We ran HSE06 on the (100) surface of Mg2AuGaSe4 (I-42m) (8.9 Å film) and found that its mean distance to the nearest neighbour is 2.415 Å, its distance between the film's outermost nuclei is 9.257 Å and its shortest distance between two atoms is 2.325 Å.

We ran r2SCAN+SOC on the (110) surface of Sc3Zr (P4/mmm) (6.8 Å film) (remark: doubtful: it includes the strain energy of another functional's geometry) and found that its surface energy is 1.31 J/m².

When MoVSb4 (Cm) is calculated with r2SCAN+SOC, the density of states within about 0.4 eV of the Fermi level is 0.480 states/eV per atom.

When the (010) surface of Ag2Se (Pnma) (9.6 Å film) is calculated with r2SCAN, the ionization potential is 5.55 eV.

When a (100)-oriented AgK4Cl5 surface (I4) (19.1 Å film) is calculated with HSE06, the electron affinity is 1.70 eV.

When a substitutional nickel impurity at the gold site in Zn4AuRh3 (Pmmm) (1 in 4) is calculated with r2SCAN, the substitution energy is 0.23 eV.

We ran HSE06 on a (100)-oriented IrHfCa surface (P4/nmm) (4.5 Å film) (remark: doubtful) and found that its density of states within about 0.2 eV of the Fermi level is 0.636 states/eV per atom.

We ran PBEsol on ZnAuY2 (Fm-3m) (remark: doubtful) and found that its mean Fermi velocity is 4.136 10⁵ m/s.